Calculated properties

PBEsol predicts that the intermetallic TiAl(11$\bar{2}$0) surface [P$\bar{6}$m2] (7.1 Å film) has a DOS within ~0.2 eV of E$_F$ of 0.915 states/eV per atom.
SevenNet-0 (machine-learned potential) gives Rb2HfI3Cl3 [Fmm2] (remark: doubtful: the cell and its end members may not have kept one structure) an energy of mixing ΔE$_{mix}$ (reference states: Rb$_2$HfCl$_6$ and Rb$_2$HfI$_6$, both in space group Fm$\bar{3}$m) of -1.969 meV/atom.